Relaxed structures from a DFT study of interstitial H near the interface of SiO2 on Si(111)

They can include metastable forms and reference structures, such as a clean host or a free molecule. Learned potentials proposed many of the starting structures, and made any amorphous part.

A periodic cell (H7O85Si182, charge -1), relaxed in r2SCAN:
274
Lattice="11.5491 0 0 0 13.3358 0 -0.2515 0.7446 30.4363" pbc="T T T"
Si 9.535 3.633 0.543
Si 7.613 0.208 0.636
Si 11.433 0.293 0.684
Si 1.949 3.459 0.732
Si 0.025 6.908 0.72
Si 3.749 6.941 0.729
Si 1.85 10.283 0.706
Si 5.602 10.344 0.674
Si 9.582 10.27 0.656
Si 3.776 0.396 0.77
Si 5.67 3.607 0.802
Si 7.611 6.862 0.832
Si 7.586 9.177 1.335
Si 7.643 2.47 1.381
Si 11.451 2.518 1.43
Si 1.844 12.528 1.424
Si 1.891 5.727 1.478
Si 9.605 5.815 1.47
Si 11.488 9.145 1.474
Si 3.751 9.162 1.511
Si 5.672 12.533 1.494
Si 9.54 12.479 1.472
Si 5.655 5.824 1.57
Si 3.817 2.509 1.74
Si 7.618 9.166 3.742
Si 7.649 2.478 3.776
Si 11.472 2.502 3.81
Si 1.874 5.782 3.843
Si 9.587 5.81 3.828
Si 11.479 9.149 3.828
Si 1.849 12.505 3.801
Si 9.551 12.486 3.827
Si 5.687 5.827 3.902
Si 3.776 9.159 3.857
Si 5.694 12.505 3.85
Si 3.797 2.496 4.03
Si 1.828 1.372 4.648
Si 9.557 1.376 4.609
Si 7.643 4.703 4.594
Si 11.489 4.703 4.643
Si 1.852 8.023 4.609
Si 9.536 8.048 4.587
Si 5.714 8.065 4.626
Si 3.763 11.39 4.628
Si 7.622 11.369 4.6
Si 11.48 11.378 4.606
Si 5.746 1.373 4.67
Si 3.78 4.727 4.723
Si 1.845 1.367 7.005
Si 5.738 1.368 7.016
Si 9.564 1.374 6.975
Si -0.056 4.709 6.993
Si 7.648 4.711 6.957
Si 1.862 8.034 6.967
Si 9.552 8.045 6.962
Si 5.72 8.058 6.985
Si 3.777 11.383 6.991
Si 7.638 11.366 6.966
Si 11.483 11.376 6.967
Si 3.789 4.721 7.051
Si 7.652 0.245 7.778
Si 3.787 0.269 7.786
Si 11.473 0.252 7.786
Si 1.856 3.594 7.788
Si 5.733 3.601 7.769
Si 9.561 3.599 7.758
Si 7.634 6.931 7.772
Si 11.483 6.938 7.762
Si 3.79 6.95 7.785
Si 1.847 10.255 7.759
Si 5.71 10.276 7.776
Si 9.561 10.263 7.768
Si -0.065 0.248 10.145
Si 1.867 3.599 10.135
Si 5.746 3.602 10.115
Si 9.569 3.605 10.109
Si -0.049 6.939 10.125
Si 3.797 6.942 10.136
Si 7.638 6.936 10.141
Si 1.848 10.246 10.117
Si 5.718 10.272 10.135
Si 9.57 10.266 10.137
Si 7.651 13.577 10.131
Si 3.794 0.266 10.153
Si -0.07 2.485 10.894
Si 3.813 2.516 10.895
Si 7.662 2.468 10.892
Si 1.876 5.821 10.921
Si 5.708 5.812 10.928
Si 9.576 5.832 10.9
Si 3.781 9.164 10.905
Si 7.645 9.164 10.931
Si 1.864 12.458 10.912
Si 5.719 12.485 10.942
Si -0.073 9.144 10.96
Si 9.561 12.482 10.955
Si -0.057 2.486 13.238
Si 3.832 2.543 13.242
Si 7.681 2.463 13.24
Si 3.783 9.17 13.25
Si 1.892 5.82 13.286
Si 5.705 5.811 13.291
Si 9.594 5.841 13.252
Si -0.082 9.133 13.342
Si 7.648 9.177 13.295
Si 1.884 12.429 13.267
Si 5.721 12.478 13.307
Si 9.551 12.485 13.321
Si 1.907 1.364 13.86
Si 7.677 4.695 13.95
Si 5.731 1.397 14.013
Si -0.042 4.704 14.035
Si 5.704 8.054 13.995
Si 9.595 1.383 14.109
Si 1.885 8.037 14.071
Si -0.081 11.372 14.092
Si 3.81 11.351 14.131
Si 3.783 4.73 14.191
Si 9.519 8.024 14.158
Si 7.634 11.383 14.164
Si 1.965 1.325 16.145
Si 5.725 1.394 16.35
Si 7.708 4.645 16.265
Si 5.71 8.064 16.315
Si -0.012 4.712 16.386
Si 1.9 8.038 16.426
Si 9.633 1.393 16.498
Si -0.114 11.333 16.454
Si 3.901 11.258 16.499
Si 3.781 4.734 16.638
Si 9.466 7.96 16.561
Si 7.569 11.335 16.55
Si 3.83 13.536 17.04
Si 5.801 3.615 17.142
Si 1.848 10.274 17.139
Si 0.092 13.601 17.062
Si 7.632 13.628 17.125
Si 1.825 3.442 17.152
Si 9.627 3.652 17.232
Si 7.44 6.772 17.178
Si -0.04 6.936 17.167
Si 3.863 7.048 17.336
Si 9.507 10.201 17.315
Si 5.792 10.037 17.6
H 6.958 9.492 18.44
H 3.796 13.669 18.516
O 1.514 3 18.736
O 6.912 6.411 18.731
O 0.54 13.787 18.655
O 7.431 0.532 18.754
O 6.112 3.822 18.763
O 1.661 10.214 18.773
O 9.714 3.85 18.884
O 4.089 7.389 18.962
O 4.768 9.939 18.978
O 9.589 10.038 18.978
Si 1.183 1.637 19.549
Si 0.066 6.818 19.499
Si 6.535 5.115 19.652
H 1.098 5.849 19.937
Si 4.36 8.697 19.932
O 10.136 6.261 19.986
O 7.906 11.685 20.102
Si 8.005 13.29 20.128
Si 9.479 4.784 20.197
O 0.411 8.285 20.15
Si 1.501 9.497 20.198
O 2.524 1.106 20.28
O 9.529 13.773 20.33
Si 8.85 10.4 20.367
O 7.888 4.809 20.488
O 0.11 1.913 20.724
O 5.278 5.322 20.671
O 2.952 8.98 20.689
O 7.94 9.236 21.029
O 5.453 8.495 21.152
O 1.015 10.637 21.229
Si 10.611 0.901 21.426
O 7.183 13.854 21.368
O 10.16 4.186 21.521
O 9.947 10.765 21.49
O 4.752 1.445 21.557
Si 3.153 1.493 21.704
Si 6.659 9.166 22.018
Si 11.353 11.304 22.036
O -0.181 12.919 21.965
O 2.687 2.986 22.143
Si 5.155 5.497 22.271
Si 6.027 0.913 22.376
O 9.968 1.795 22.627
O 1.34 6.82 22.597
O 6.283 10.643 22.579
O 6.604 6.089 22.664
O 3.904 6.432 22.74
Si 10.41 3.349 22.863
O 2.648 13.797 22.859
H 0.572 7.263 22.961
O 5.079 4.109 23.103
O 0.394 3.395 23.289
O 5.577 13.009 23.283
O 6.614 2.031 23.371
O 7.055 8.416 23.429
Si 1.964 3.4 23.539
Si 2.522 6.355 23.602
O -0.045 10.865 23.576
Si 6.029 11.586 23.857
Si 6.988 6.904 23.988
Si 5.98 3.278 24.149
O 9.657 4.03 24.107
O 2.403 4.827 24.09
Si 2.268 0.727 24.417
O 8.392 6.351 24.614
O 2.355 2.315 24.676
O 0.744 13.627 24.683
O 7.194 4.082 24.817
O 4.812 11.071 24.784
O 7.325 11.762 24.833
O 2.284 10.894 24.93
H 9.855 13.084 24.863
O 5.767 6.626 25.044
O 2.376 7.181 25.001
Si 0.701 10.604 24.968
Si 8.619 4.787 25.05
O 0.566 9.041 25.306
O 5.031 2.819 25.374
O 3.299 13.26 25.369
Si 3.536 11.671 25.571
Si 11.098 13.078 25.628
Si 1.469 7.957 26.087
O 0.017 11.575 26.069
Si 7.531 11.991 26.425
O 9.081 4.683 26.6
Si 5.716 6.27 26.627
O 7.509 13.56 26.816
O 10.914 0.66 26.935
Si 5.079 3.247 26.93
O 8.932 11.312 26.879
O 5.778 4.708 27.029
O 0.346 7.139 26.952
O 7.029 7.026 27.148
O 2.469 8.613 27.184
O 6.358 11.27 27.243
O 3.751 11.433 27.162
O 4.35 6.803 27.274
O 3.615 3.316 27.582
O 5.904 2.132 27.75
O 8.469 2.437 27.784
O 10.922 3.177 27.794
O 10.625 9.384 27.783
Si 7.301 1.36 27.948
O 1.544 1.772 27.912
Si 9.406 3.736 27.874
Si -0.057 1.677 28.031
Si 3.756 8.095 28.018
O 4.9 9.229 28.025
Si 5.015 10.839 27.987
O 9.465 7.061 28.078
Si 10.905 7.796 28.063
Si 9.302 10.285 28.071
O 8.061 9.247 28.229
Si 7.964 7.634 28.279
Si 2.672 2.631 28.686
O 9.206 4.456 29.317
O 7.339 0.726 29.432
O 9.462 11.118 29.444
O 11.061 1.097 29.476
O 0.012 7.62 29.521
O 3.365 7.7 29.523
O 5.067 11.368 29.504
O 3.501 1.573 29.604
O 1.972 3.812 29.571
H 1.618 10.982 29.649
O 7.273 7.229 29.665
H 5.256 4.372 29.757

A periodic cell (H7O85Si182, charge +1), relaxed in HSE06:
274
Lattice="11.5491 0 0 0 13.3358 0 -0.2515 0.7446 30.4363" pbc="T T T"
Si 9.541 3.622 0.571
Si 7.603 0.209 0.67
Si 11.439 0.286 0.714
Si 0.022 6.905 0.745
Si 3.748 6.936 0.75
Si 1.846 10.283 0.741
Si 5.597 10.336 0.701
Si 9.581 10.262 0.685
Si 3.774 0.396 0.801
Si 1.952 3.457 0.758
Si 5.671 3.603 0.84
Si 7.611 6.858 0.862
Si 7.644 2.468 1.411
Si 7.582 9.173 1.362
Si 11.455 2.511 1.455
Si 1.889 5.723 1.494
Si 9.604 5.807 1.492
Si 11.486 9.141 1.502
Si 3.744 9.156 1.532
Si 1.846 12.525 1.456
Si 5.665 12.526 1.516
Si 9.537 12.476 1.484
Si 5.654 5.822 1.592
Si 3.816 2.506 1.768
Si 7.643 2.477 3.797
Si 11.467 2.499 3.829
Si 9.582 5.806 3.846
Si 11.472 9.146 3.85
Si 7.612 9.164 3.761
Si 1.845 12.504 3.826
Si 9.544 12.485 3.838
Si 1.868 5.78 3.856
Si 5.68 5.827 3.921
Si 3.77 9.157 3.875
Si 5.686 12.502 3.869
Si 3.788 2.493 4.056
Si 9.551 1.373 4.618
Si 7.636 4.702 4.605
Si 1.845 8.02 4.618
Si 9.529 8.045 4.599
Si 5.708 8.064 4.638
Si 3.757 11.387 4.642
Si 7.616 11.369 4.608
Si 11.472 11.378 4.615
Si 1.82 1.369 4.667
Si 5.74 1.371 4.68
Si 3.773 4.726 4.733
Si 11.485 4.701 4.654
Si 1.831 1.366 7.021
Si 5.726 1.368 7.022
Si 9.551 1.375 6.978
Si 7.638 4.712 6.963
Si 11.483 4.708 7
Si 1.851 8.032 6.971
Si 9.541 8.044 6.97
Si 5.71 8.059 6.993
Si 3.767 11.383 7
Si 7.628 11.368 6.97
Si 11.47 11.377 6.971
Si 3.778 4.72 7.058
Si 7.641 0.246 7.774
Si 3.776 0.27 7.788
Si 11.454 0.251 7.788
Si 1.845 3.594 7.793
Si 5.723 3.602 7.768
Si 9.55 3.599 7.757
Si 3.78 6.949 7.781
Si 7.623 6.931 7.772
Si 11.473 6.937 7.761
Si 1.835 10.254 7.753
Si 5.7 10.278 7.775
Si 9.55 10.264 7.765
Si 7.635 0.25 10.123
Si 11.454 0.253 10.143
Si 1.851 3.598 10.137
Si 5.732 3.602 10.11
Si 9.553 3.607 10.104
Si -0.062 6.938 10.119
Si 3.782 6.938 10.125
Si 7.625 6.935 10.137
Si 1.83 10.248 10.106
Si 5.706 10.276 10.131
Si 9.557 10.27 10.13
Si 3.778 0.273 10.153
Si -0.089 2.488 10.888
Si 3.801 2.522 10.891
Si 7.647 2.472 10.888
Si 1.862 5.82 10.912
Si 5.692 5.812 10.914
Si 9.564 5.832 10.888
Si -0.088 9.144 10.942
Si 3.767 9.162 10.877
Si 7.634 9.165 10.91
Si 1.839 12.465 10.883
Si 5.708 12.492 10.929
Si 9.531 12.482 10.954
Si -0.081 2.492 13.228
Si 7.664 2.47 13.234
Si 3.818 2.551 13.236
Si 9.583 5.835 13.235
Si 3.76 9.16 13.215
Si 1.828 12.454 13.227
Si 1.876 5.817 13.272
Si 5.688 5.798 13.274
Si -0.1 9.136 13.317
Si 7.648 9.167 13.269
Si 5.707 12.502 13.291
Si 9.517 12.499 13.324
Si 1.888 1.38 13.841
Si 7.664 4.702 13.94
Si 5.697 8.053 13.934
Si 5.717 1.415 14.022
Si -0.055 4.706 14.026
Si 1.864 8.036 14.042
Si 3.77 11.367 14.007
Si 9.572 1.396 14.114
Si 9.514 8.016 14.135
Si -0.117 11.371 14.065
Si 7.597 11.363 14.145
Si 3.766 4.736 14.19
Si 1.926 1.356 16.122
Si 7.691 4.662 16.254
Si 5.698 8.016 16.256
Si 5.713 1.431 16.364
Si -0.023 4.712 16.372
Si 1.866 8.042 16.393
Si 3.708 11.376 16.355
Si 11.374 11.371 16.423
Si 9.607 1.421 16.504
Si 9.479 7.949 16.532
Si 3.766 4.738 16.64
Si 7.597 11.364 16.558
Si 3.798 13.608 17.039
Si 5.589 10.194 17.09
Si 1.76 10.272 17.09
Si 0.065 13.628 17.058
Si 1.805 3.453 17.168
Si 5.798 3.657 17.173
Si 9.612 3.688 17.247
Si 7.46 6.789 17.174
Si -0.041 6.922 17.176
Si 7.608 13.666 17.162
Si 3.837 7.069 17.285
Si 9.499 10.164 17.314
H 3.747 13.621 18.519
O 0.54 13.777 18.635
O 1.51 2.985 18.738
O 6.9 6.484 18.72
O 1.7 10.299 18.725
O 7.411 0.491 18.791
O 6.134 3.892 18.781
O 9.719 3.919 18.884
O 4.157 7.547 18.885
O 5.324 9.921 18.957
O 9.522 9.985 18.969
Si 1.171 1.62 19.548
Si 0.17 6.82 19.504
H 5.868 10.54 19.473
Si 6.559 5.186 19.665
H 1.216 5.847 19.891
O 10.258 6.281 20.044
Si 4.503 8.693 19.953
O 0.613 8.289 20.099
O 7.851 11.624 20.093
Si 9.522 4.832 20.22
Si 1.592 9.579 20.153
Si 7.989 13.247 20.163
O 2.503 1.076 20.277
Si 8.876 10.389 20.39
O 9.52 13.678 20.357
O 7.929 4.928 20.473
O 3.134 9.237 20.567
O 0.067 1.888 20.688
O 5.306 5.408 20.682
O 7.981 9.228 21.068
O 5.542 8.524 21.172
O 1.064 10.667 21.199
Si 10.601 0.874 21.432
O 10.001 10.785 21.446
O 7.17 13.797 21.398
O 4.743 1.37 21.531
O 10.138 4.174 21.536
Si 3.147 1.452 21.702
Si -0.146 11.308 22.039
O -0.157 12.916 21.976
O 2.706 2.952 22.125
Si 6.746 9.152 22.116
Si 5.179 5.516 22.298
Si 6.003 0.874 22.395
O 9.945 1.777 22.608
O 1.386 6.891 22.598
O 6.324 10.618 22.631
O 6.62 6.119 22.686
O 3.923 6.444 22.763
Si 10.408 3.323 22.868
O 2.639 13.769 22.857
H 0.612 7.297 22.99
O 5.114 4.109 23.081
O 0.403 3.339 23.236
O 5.564 12.963 23.287
O 6.569 2.002 23.379
Si 1.966 3.369 23.512
O 7.133 8.393 23.494
O 0 10.81 23.548
Si 2.529 6.352 23.614
Si 6.035 11.571 23.912
O 2.382 4.811 24.028
Si 7.029 6.87 24.042
O 9.692 3.993 24.131
Si 5.98 3.272 24.158
Si 2.271 0.704 24.421
O 8.43 6.303 24.638
O 2.359 2.296 24.652
O 0.756 13.601 24.697
O 7.222 4.049 24.797
O 4.81 11.042 24.805
O 2.29 10.884 24.946
O 7.326 11.765 24.875
H 9.863 13.107 24.894
O 2.364 7.126 25.031
Si 0.713 10.571 24.97
Si 8.645 4.739 25.078
O 5.798 6.608 25.074
O 0.588 9.009 25.298
O 5.017 2.858 25.379
O 3.314 13.243 25.359
Si 3.537 11.657 25.593
Si 11.112 13.062 25.651
O -0.002 11.539 26.042
Si 1.465 7.925 26.112
Si 7.531 11.981 26.474
O 9.089 4.634 26.623
Si 5.731 6.266 26.664
Si 5.083 3.253 26.947
O 8.93 11.3 26.915
O 7.511 13.544 26.86
O 5.798 4.704 27.047
O 0.335 7.129 26.975
O 10.967 13.954 26.974
O 7.037 7.028 27.176
O 2.467 8.581 27.198
O 3.752 11.438 27.181
O 4.361 6.797 27.291
O 6.349 11.257 27.267
O 3.63 3.324 27.615
O 5.91 2.124 27.734
O 8.476 2.412 27.825
O 10.929 3.142 27.81
O 10.623 9.372 27.799
O 1.568 1.778 27.937
Si 9.42 3.701 27.909
Si 7.296 1.352 27.98
Si 3.756 8.081 28.039
O 4.883 9.227 28.033
Si 5.007 10.832 28.014
Si -0.027 1.656 28.062
O 9.464 7.051 28.104
Si 10.9 7.788 28.089
Si 9.306 10.271 28.103
Si 7.97 7.63 28.312
O 8.066 9.238 28.259
Si 2.685 2.639 28.719
O 9.227 4.426 29.347
O 7.305 0.74 29.469
O 11.097 1.084 29.508
O 0 7.622 29.549
O 3.377 7.691 29.545
O 9.469 11.095 29.477
O 5.064 11.348 29.53
O 3.506 1.581 29.64
O 1.982 3.815 29.602
O 7.28 7.228 29.696
H 1.609 10.99 29.686
H 5.26 4.364 29.797

A periodic cell (H7O85Si182, charge +1), relaxed in HSE06:
274
Lattice="11.5491 0 0 0 13.3358 0 -0.2515 0.7446 30.4363" pbc="T T T"
Si 9.542 3.623 0.564
Si 7.609 0.212 0.661
Si 11.446 0.286 0.694
Si 0.026 6.909 0.746
Si 3.755 6.935 0.743
Si 1.847 10.285 0.736
Si 5.598 10.344 0.685
Si 9.586 10.267 0.679
Si 3.78 0.401 0.803
Si 1.955 3.462 0.761
Si 5.672 3.605 0.844
Si 7.612 6.861 0.858
Si 7.645 2.47 1.409
Si 11.457 2.51 1.446
Si 7.584 9.178 1.35
Si 1.893 5.727 1.496
Si 9.606 5.808 1.486
Si 11.488 9.145 1.501
Si 3.749 9.158 1.52
Si 1.849 12.527 1.451
Si 5.671 12.529 1.511
Si 9.543 12.481 1.477
Si 5.657 5.823 1.594
Si 3.817 2.51 1.774
Si 7.642 2.478 3.795
Si 11.465 2.498 3.823
Si 9.58 5.806 3.841
Si 11.471 9.148 3.848
Si 7.61 9.167 3.752
Si 1.843 12.505 3.821
Si 9.544 12.487 3.832
Si 1.867 5.781 3.857
Si 5.679 5.829 3.922
Si 3.769 9.157 3.865
Si 5.686 12.502 3.863
Si 3.786 2.495 4.061
Si 9.549 1.373 4.616
Si 7.635 4.703 4.603
Si 1.845 8.022 4.614
Si 9.526 8.046 4.593
Si 5.706 8.067 4.633
Si 3.756 11.387 4.635
Si 7.616 11.37 4.604
Si 11.47 11.379 4.612
Si 1.817 1.369 4.666
Si 5.738 1.37 4.678
Si 3.771 4.729 4.737
Si 11.481 4.699 4.651
Si 1.824 1.365 7.021
Si 5.721 1.366 7.02
Si 9.545 1.373 6.977
Si 7.632 4.712 6.961
Si 11.475 4.706 7
Si 1.847 8.032 6.967
Si 9.535 8.044 6.964
Si 5.705 8.06 6.989
Si 3.762 11.381 6.995
Si 7.623 11.367 6.967
Si 11.465 11.376 6.97
Si 3.772 4.722 7.062
Si 7.634 0.244 7.775
Si 11.447 0.249 7.789
Si 3.77 0.267 7.785
Si 1.839 3.593 7.792
Si 5.718 3.599 7.765
Si 9.54 3.596 7.758
Si 7.617 6.932 7.77
Si 11.466 6.937 7.756
Si 3.775 6.954 7.783
Si 1.83 10.253 7.75
Si 5.695 10.278 7.774
Si 9.545 10.263 7.764
Si 11.44 0.247 10.145
Si 1.842 3.599 10.136
Si 5.725 3.601 10.107
Si 9.536 3.604 10.109
Si -0.072 6.937 10.114
Si 3.774 6.941 10.129
Si 7.616 6.936 10.134
Si 1.82 10.242 10.104
Si 5.698 10.272 10.131
Si 9.547 10.266 10.13
Si 7.624 13.579 10.125
Si 3.769 0.266 10.151
Si 3.793 2.517 10.882
Si 7.628 2.462 10.897
Si 11.449 2.484 10.879
Si 1.852 5.823 10.91
Si 5.685 5.811 10.911
Si 9.553 5.831 10.885
Si 11.451 9.141 10.944
Si 3.757 9.169 10.887
Si 7.625 9.165 10.917
Si 1.828 12.459 10.877
Si 5.697 12.486 10.932
Si 9.517 12.475 10.961
Si 11.436 2.501 13.22
Si 3.805 2.554 13.23
Si 9.569 5.836 13.23
Si 3.75 9.151 13.232
Si 1.806 12.44 13.223
Si 7.652 2.466 13.251
Si 1.865 5.821 13.268
Si 5.679 5.798 13.267
Si 11.437 9.127 13.32
Si 7.632 9.165 13.277
Si 5.702 12.481 13.3
Si 9.491 12.485 13.331
Si 1.867 1.376 13.781
Si 7.652 4.701 13.942
Si 5.686 1.392 14.021
Si -0.068 4.712 14.021
Si 5.688 8.045 13.95
Si 3.75 11.378 14.021
Si 9.559 1.38 14.12
Si 1.851 8.035 14.061
Si 9.5 8.012 14.139
Si 11.412 11.364 14.067
Si 3.756 4.738 14.177
Si 7.582 11.349 14.189
Si 1.85 1.39 16.082
Si 7.689 4.66 16.255
Si 5.685 8.03 16.263
Si 5.753 1.44 16.405
Si -0.039 4.719 16.364
Si 1.868 8.027 16.413
Si 3.72 11.286 16.407
Si 11.35 11.355 16.421
Si 9.6 1.411 16.508
Si 9.468 7.939 16.533
Si 3.756 4.748 16.615
Si 7.544 11.324 16.605
Si 3.785 13.582 16.62
Si 1.716 10.257 17.12
Si 0.049 13.603 17.069
Si 1.804 3.482 17.153
Si 5.78 3.683 17.171
Si 9.608 3.677 17.246
Si 7.44 6.788 17.174
Si -0.052 6.923 17.189
Si 7.628 13.619 17.196
Si 3.844 7.055 17.316
Si 5.578 10.133 17.291
Si 9.476 10.154 17.321
O 0.589 13.783 18.62
O 1.51 2.996 18.711
O 6.906 6.47 18.721
O 1.627 10.297 18.745
O 7.458 0.523 18.809
O 6.115 3.894 18.771
O 9.727 3.902 18.877
O 4.138 7.427 18.915
O 5.26 9.818 18.891
O 9.54 9.963 18.96
Si 1.237 1.622 19.532
Si 0.17 6.802 19.519
Si 6.554 5.181 19.67
H 4.854 12.119 19.653
H 4.652 12.836 19.674
H 1.214 5.818 19.88
Si 4.549 8.702 19.869
O 10.259 6.254 20.053
O 0.613 8.264 20.114
O 7.995 11.686 20.126
O 2.633 1.114 20.172
Si 9.521 4.807 20.219
Si 1.617 9.542 20.169
Si 8.062 13.292 20.185
O 9.581 13.792 20.338
Si 8.905 10.379 20.391
O 7.929 4.899 20.459
O 3.151 9.184 20.513
O 0.197 1.857 20.731
O 5.31 5.379 20.691
O 7.984 9.229 21.036
O 5.541 8.476 21.143
O 1.126 10.616 21.251
Si 10.678 0.87 21.443
O 10.065 10.688 21.442
O 7.245 13.85 21.42
O 4.801 1.403 21.539
O 10.13 4.123 21.522
Si 3.202 1.468 21.65
O -0.141 12.865 21.943
Si -0.112 11.258 22.044
O 2.724 2.958 22.076
Si 6.729 9.14 22.057
Si 5.198 5.508 22.305
Si 6.052 0.88 22.405
O 10.053 1.757 22.647
O 1.407 6.843 22.602
O 6.334 10.604 22.61
O 6.653 6.079 22.684
O 3.957 6.447 22.781
O 2.647 13.771 22.774
Si 10.446 3.325 22.876
H 0.63 7.248 22.988
O 5.128 4.096 23.084
O 0.442 3.427 23.22
O 5.597 12.953 23.262
O 6.592 1.992 23.421
O 7.14 8.383 23.443
Si 2.008 3.378 23.479
Si 2.562 6.339 23.623
O 0.004 10.812 23.572
Si 6.058 11.553 23.883
O 2.46 4.794 24.038
Si 7.054 6.874 24.017
O 9.705 3.985 24.13
Si 5.995 3.273 24.17
Si 2.288 0.686 24.348
O 2.38 2.274 24.594
O 8.452 6.307 24.627
O 0.774 13.583 24.642
O 7.236 4.055 24.81
O 4.834 11.03 24.786
O 2.312 10.854 24.942
O 7.341 11.757 24.862
H 9.886 13.09 24.887
O 2.365 7.116 25.036
Si 0.732 10.565 24.982
Si 8.662 4.744 25.071
O 5.828 6.616 25.061
O 0.589 9.005 25.315
O 3.331 13.226 25.285
O 5.025 2.874 25.392
Si 3.559 11.649 25.561
Si 11.145 13.063 25.628
Si 1.47 7.917 26.116
O 0.041 11.552 26.055
Si 7.542 11.977 26.459
O 9.109 4.64 26.619
Si 5.754 6.28 26.65
O 8.943 11.3 26.909
O 7.515 13.54 26.853
O 11.008 13.981 26.935
Si 5.105 3.273 26.956
O 0.34 7.122 26.983
O 5.822 4.723 27.053
O 7.054 7.05 27.169
O 2.47 8.575 27.204
O 3.772 11.461 27.156
O 4.382 6.813 27.274
O 6.367 11.249 27.261
O 3.655 3.347 27.633
O 5.933 2.141 27.739
O 8.503 2.402 27.809
O 10.948 3.153 27.817
O 10.633 9.373 27.802
O 1.591 1.794 27.935
Si 9.434 3.702 27.9
Si 7.313 1.353 27.969
Si -0.004 1.665 28.047
Si 3.766 8.083 28.034
O 4.878 9.243 28.041
Si 5.014 10.845 28
O 9.472 7.054 28.122
Si 10.909 7.789 28.093
Si 9.318 10.278 28.102
Si 7.978 7.638 28.316
O 8.079 9.246 28.278
Si 2.703 2.654 28.723
O 9.225 4.42 29.342
O 7.322 0.745 29.462
O 11.115 1.076 29.488
O 3.394 7.677 29.54
O 9.486 11.107 29.473
O 5.067 11.368 29.518
O 3.518 1.593 29.646
O 1.992 3.825 29.607
O 0.013 7.628 29.553
O 7.277 7.229 29.694
H 1.605 10.993 29.682
H 5.257 4.368 29.801
